Simulation summary

N on O's site next to interstitial H in alpha-quartz SiO2 in P3221 (charge 0) was studied in r2SCAN, where its 2-atom average of the Si net atomic charge (Bader) at 1.9 Å from the defect center equals 3.20 e, its Bader effective charge of an individual O atom at a distance of 2.5 Å from the defect center equals -1.62 e, its Bader effective charge of an individual O atom at a distance of 2.7 Å from the defect center equals -1.62 e, its Bader effective charge of an individual O atom at a distance of 2.8 Å from the defect center equals -1.62 e, its Bader effective charge of an individual O atom at a distance of 2.9 Å from the defect center equals -1.62 e and its 2-atom average of the O net atomic charge (Bader) at 3.0 Å from the defect center equals -1.62 e.

A surface Si atom (bonded to 3 Si, and to Cl of the adsorbate; 1.6 Å below the adsorbate-free surface's top heavy atom) beside reacted BCl3 (split into BCl2HO (with OH from the slab, with no bond to the surface) and Cl (on Si)) on OH/H-terminated Si(100)-(2×1) (one of each per dimer, all OH on the same side of the dimer row) (at a coverage of 0.85/nm²) was studied in r2SCAN on r2SCAN+rVV10 geometries (remark: other products may be lower), where its atoms-in-molecules (AIM) charge on Si in the ground state equals 0.53 e and its net Bader charge of the core-ionized silicon atom, core-hole charge included equals -0.56 e.

Within r2SCAN, a N-site vacancy (VN) in β-silicon nitride (N site (3 × Si, 1.73–1.74 Å), q = -3) (remark: the vacancy's electrons may be shared out unevenly) is found to have a Bader effective charge of an individual Si atom at a distance of 1.3 Å from the defect center of 1.58 e, a 2-atom average of the Si net atomic charge (Bader) at 1.5 Å from the defect center of 1.69 e, a 4-atom average of the N net atomic charge (Bader) at 2.8 Å from the defect center of -2.29 e, a 3-atom average of the N net atomic charge (Bader) at 2.9 Å from the defect center of -2.33 e, a 2-atom average of the N net atomic charge (Bader) at 3.0 Å from the defect center of -2.32 e and a Bader effective charge of an individual Si atom at a distance of 3.1 Å from the defect center of 3.07 e.

The O-Ge pair (OC–GeSi) in 4H-silicon carbide (4H polytype, charge 0, on the Si site with 4 C at 1.89 to 1.90 Å and the C site with 4 Si at 1.89 Å) was studied in r2SCAN, where its Bader effective charge of an individual Si atom at a distance of 2.2 Å from the defect center equals 2.23 e, its 2-atom average of the Si net atomic charge (Bader) at 2.3 Å from the defect center equals 2.88 e, its Bader effective charge of an individual C atom at a distance of 2.4 Å from the defect center equals -2.44 e, its 2-atom average of the C net atomic charge (Bader) at 2.8 Å from the defect center equals -2.49 e, its 4-atom average of the C net atomic charge (Bader) at 3.1 Å from the defect center equals -2.77 e and its Bader effective charge of an individual Si atom at a distance of 3.1 Å from the defect center equals 2.77 e.

A Si atom (in SiH2; bonded to 2 H, and to 2 Si and Ni of the surface) of reacted SiH3 (split into SiH2 (on Ni and Si) and H (on Si)) on bare NiSi(010), in the setting Pnma, whose b is the shortest axis (coverage 0.89 per nm²) was studied in r2SCAN on r2SCAN+rVV10 geometries (remark: the thin slab distorts; the surface is metastable, as it has a lower form; other products may be lower), where its atoms-in-molecules (AIM) charge on Si in the ground state equals 1.15 e, its net Bader charge of the core-ionized silicon atom, core-hole charge included equals -0.17 e and its gain in QTAIM electron population of the adsorbate due to the core hole (exaggerates the charge transfer) equals 1.66.

Within r2SCAN on r2SCAN+rVV10 geometries, a surface Si atom (bonded to 3 Co and 3 Si, and to S of the adsorbate; level with the adsorbate-free surface's top heavy atom) beside reacted H2S (split into SH (on Co and Si) and H (on Co)) on CoSi$_2$(111) (bare, Si-Co-Si termination) (at a coverage of 0.91/nm²) (remark: other products may be lower) is found to have an atoms-in-molecules (AIM) charge on Si in the ground state of 0.93 e and a net Bader charge of the core-ionized silicon atom, core-hole charge included of -0.09 e.